With r²SCAN with spin–orbit coupling, we obtain for Cs2La2HfSe6 (space group C2/m) a valence-band spin splitting Δv of 0.00 meV, a k-linear spin-splitting coefficient of the valence band of 0.00 eV Å, a spin-orbit-induced spin splitting in the conduction band of 0.00 meV and a spin-splitting strength α in the conduction band of 0.00 eV Å.
Calculations on LiLaS2 (space group P21/c) with r²SCAN with spin–orbit coupling yield a valence-band spin splitting Δv of 0.00 meV, a k-linear spin-splitting coefficient of the valence band of 0.00 eV Å, a spin-orbit-induced spin splitting in the conduction band of 0.00 meV and a spin-splitting strength α in the conduction band of 0.00 eV Å.
Calculations on RuSbTe (space group P21) with r²SCAN with spin–orbit coupling yield a valence-band spin splitting Δv of 6 meV, a k-linear spin-splitting coefficient of the valence band of 0.18 eV Å, a spin-orbit-induced spin splitting in the conduction band of 0.00 meV and a spin-splitting strength α in the conduction band of 0.06 eV Å.
Calculations on In2WO6 (space group P2/c) with r²SCAN with spin–orbit coupling yield a valence-band spin splitting Δv of 0.00 meV, a k-linear spin-splitting coefficient of the valence band of 0.00 eV Å, a spin-orbit-induced spin splitting in the conduction band of 0.00 meV and a spin-splitting strength α in the conduction band of 0.00 eV Å.
With r²SCAN with spin–orbit coupling, we obtain for Tl5SbSe4 (space group C2/m) a valence-band spin splitting Δv of 0.00 meV, a k-linear spin-splitting coefficient of the valence band of 0.00 eV Å, a spin-orbit-induced spin splitting in the conduction band of 0.00 meV and a spin-splitting strength α in the conduction band of 0.00 eV Å.
Calculations on Cs3Sr2Cl7 (space group I4/mmm) with r²SCAN with spin–orbit coupling yield a valence-band spin splitting Δv of 0.00 meV, a k-linear spin-splitting coefficient of the valence band of 0.00 eV Å, a spin-orbit-induced spin splitting in the conduction band of 0.00 meV and a spin-splitting strength α in the conduction band of 0.00 eV Å.
Calculations on MgMo2O7 (space group P21) with r²SCAN with spin–orbit coupling yield a valence-band spin splitting Δv of 0.00 meV, a spin-orbit-induced spin splitting in the conduction band of 16 meV and a spin-splitting strength α in the conduction band of 0.06 eV Å.
With r²SCAN with spin–orbit coupling, we obtain for Ag2CdPdCl6 (space group P1) a valence-band spin splitting Δv of 9 meV, a k-linear spin-splitting coefficient of the valence band of 0.14 eV Å and a spin-orbit-induced spin splitting in the conduction band of 0.00 meV.
With r²SCAN with spin–orbit coupling, we obtain for CH6GeI3N3 (space group P21/c) a valence-band spin splitting Δv of 0.00 meV, a k-linear spin-splitting coefficient of the valence band of 0.00 eV Å, a spin-orbit-induced spin splitting in the conduction band of 0.00 meV and a spin-splitting strength α in the conduction band of 0.00 eV Å.
With r²SCAN with spin–orbit coupling, we obtain for KTlUO4 (space group I4mm) a valence-band spin splitting Δv of 54 meV, a k-linear spin-splitting coefficient of the valence band of 0.33 eV Å, a spin-orbit-induced spin splitting in the conduction band of 31 meV and a spin-splitting strength α in the conduction band of 0.18 eV Å.
With r²SCAN with spin–orbit coupling, we obtain for ordered SrI1.5Br0.5 (space group C2/m) a valence-band spin splitting Δv of 0.00 meV, a k-linear spin-splitting coefficient of the valence band of 0.00 eV Å, a spin-orbit-induced spin splitting in the conduction band of 0.00 meV and a spin-splitting strength α in the conduction band of 0.00 eV Å.
With r²SCAN with spin–orbit coupling, we obtain for Na2LiCoF6 (space group I4/m) a valence-band spin splitting Δv of 0.00 meV, a k-linear spin-splitting coefficient of the valence band of 0.00 eV Å, a spin-orbit-induced spin splitting in the conduction band of 0.00 meV and a spin-splitting strength α in the conduction band of 0.00 eV Å.